Calculated properties

TiN(111), with a full layer of O in the places of the next N, and H on one O in three, reaction O-H* + Hf(MeCp)2Me2 → O-Hf(MeCp)2Me* + CH4 (Hf(MeCp)2Me2 = dimethylbis(methylcyclopentadienyl)hafnium), 1.62 nm² cell, gas at 10 Pa by transition-state theory on r²SCAN+rVV10 (remark: this method missed its lab check on sticking probabilities; a higher saddle may lie on the way) → log10(r_net / s⁻¹) per site at 150 °C, competing reactions neglected 2.9, log10(r_net / s⁻¹) per site at 250 °C, competing reactions neglected 2.1, log10(r_net / s⁻¹) per site at 350 °C, competing reactions neglected 1.5, log10(r_net / s⁻¹) per site at 450 °C, competing reactions neglected 1.1
bare W(110) slab, reaction Mo(cht)(CO)3 → C10H7MoO3* + H* (by C-H scission; Mo(cht)(CO)3 = tricarbonyl(cycloheptatriene)molybdenum) at a full inhibitor layer of 3-hexyne (bound by hexyne → C6H9* + ½ H2; 3.4 per nm²), less one molecule per cell,, 1.48 nm² surface unit cell, gas-phase pressure of 10 Pa by transition-state theory on optB88-vdW//r²SCAN+rVV10 (remark: not checked against measurements; from a constrained structure, not a true saddle; no path to this product was searched; other bonds change too; the top may be a constrained point on the way into the layer; with estimated vibrations) → log10(r_net / s⁻¹) per site at 150 °C, competing reactions neglected -10.7, log10(r_net / s⁻¹) per site at 250 °C, competing reactions neglected -9.5, log10(r_net / s⁻¹) per site at 350 °C, competing reactions neglected -8.6
bare Cu(111) slab, reaction HfCl4 → HfCl3* + Cl* at a full inhibitor layer of 1,3-diisopropylimidazol-2-ylidene (bound by IiPr → IiPr*; 1.3 per nm²), less one molecule per cell,, 1.48 nm² surface unit cell, gas-phase pressure of 10 Pa by transition-state theory on optB88-vdW//r²SCAN+rVV10 (remark: not checked against measurements; the product can fall back, so it assumes a further step that takes 1 s; with estimated vibrations) → log10(r_net / s⁻¹) per site at 150 °C, competing reactions neglected -1.1, log10(r_net / s⁻¹) per site at 250 °C, competing reactions neglected -2.1, log10(r_net / s⁻¹) per site at 350 °C, competing reactions neglected -3.6
amorphous SiO2 film surface with an areal OH density of 4.1/nm², reaction CoCp(CO)2 → Co(C5H5)(CO)* + CO (CoCp(CO)2 = dicarbonyl(cyclopentadienyl)cobalt) at a full inhibitor layer of bis(dimethylamino)dimethylsilane (bound by SiMe2(NMe2)2 + H* → SiC4H12N* + C2H7N; 2.1 per nm²), less one molecule per cell,, 1.45 nm² surface unit cell, gas-phase pressure of 10 Pa by transition-state theory on ωB97M-V//r²SCAN+rVV10 (remark: not checked against measurements; one patch of a glass that a learned potential made; the reference layer relaxed to a lower form; the slab has a lower form; with estimated vibrations) → log10(r_net / s⁻¹) per site at 150 °C, competing reactions neglected -12.4, log10(r_net / s⁻¹) per site at 250 °C, competing reactions neglected -10.1, log10(r_net / s⁻¹) per site at 350 °C, competing reactions neglected -8.5
Si(100)(2×1) saturated with one NH2/H pair per dimer (all NH2 on one side of the row), reaction [C4H9S]* + MoO2Cl2 → Cl* + [C4H9S]MoO2Cl at a full inhibitor layer of butanethiol (bound by BuSH + NH2* → C4H9S* + NH3; 3.4 per nm²), less one molecule per cell,, 1.18 nm² surface unit cell, gas-phase pressure of 10 Pa by transition-state theory on HSE06-D3(BJ)//r²SCAN+rVV10 (remark: not checked against measurements; with estimated vibrations) → log10(r_net / s⁻¹) per site at 250 °C, competing reactions neglected -2.3, log10(r_net / s⁻¹) per site at 400 °C, competing reactions neglected -1.7, log10(r_net / s⁻¹) per site at 550 °C, competing reactions neglected -1.6
amorphous HfO2 film surface with an areal OH density of 6.7/nm², reaction HfCl4 → HfCl3* + Cl* at a full inhibitor layer of benzoic acid (bound by PhCOOH + OH* → C7H5O2* + H2O; 5.0 per nm²), 1.19 nm² surface unit cell, gas-phase pressure of 10 Pa by transition-state theory on rev-vdW-DF2//r²SCAN+rVV10 (remark: not checked against measurements; a higher saddle may lie on the way; one patch of a glass that a learned potential made; the product can fall back, so it assumes a further step that takes 1 s; with estimated vibrations) → log10(r_net / s⁻¹) per site at 150 °C, competing reactions neglected -43.4, log10(r_net / s⁻¹) per site at 250 °C, competing reactions neglected -37.7, log10(r_net / s⁻¹) per site at 350 °C, competing reactions neglected -33.8
bare Mo(110), reaction C7H15F3NSi* → CH2* + C6H13F3NSi* at a full inhibitor layer of (dimethylamino)dimethyl(3,3,3-trifluoropropyl)silane (bound by SiMe2(C2H4CF3)(NMe2) → SiC7H15NF3* + ½ H2; 2.0 per nm²), 1.54 nm² cell by transition-state theory on rev-vdW-DF2//r²SCAN+rVV10 (remark: r2SCAN+rVV10 missed its lab check on layers' densities and losses; faster ways of decomposing weren't searched; the product can fall back, so it assumes a further step that takes 1 s; the products may lie far above their lowest places; the reference surface relaxed to a lower form; with estimated vibrations) → log10(r_net / s⁻¹) per site at 150 °C, competing reactions neglected 3.2, log10(r_net / s⁻¹) per site at 250 °C, competing reactions neglected 2.5, log10(r_net / s⁻¹) per site at 350 °C, competing reactions neglected 2.0, log10(r_net / s⁻¹) per site at 450 °C, competing reactions neglected 1.7
amorphous WO3 with 4.1 OH per nm² (a model of tungsten's native oxide), reaction O-H* + MoO2Cl2 → O-MoO2Cl* + HCl at a full inhibitor layer of trimethoxy(propyl)silane (bound by Si(nPr)(OMe)3 + H* → SiC5H13O2* + CH4O; 2.0 per nm²), less one molecule per cell,, 1.46 nm² cell, gas at 10 Pa by transition-state theory on HSE06-D3(BJ)//r²SCAN+rVV10 (remark: not checked against measurements; from a constrained structure, not a true saddle; one patch of a glass that a learned potential made; the separated products may be too high; with estimated vibrations) → log10(r_net / s⁻¹) per site at 250 °C, competing reactions neglected 3.8, log10(r_net / s⁻¹) per site at 400 °C, competing reactions neglected 2.9, log10(r_net / s⁻¹) per site at 550 °C, competing reactions neglected 2.3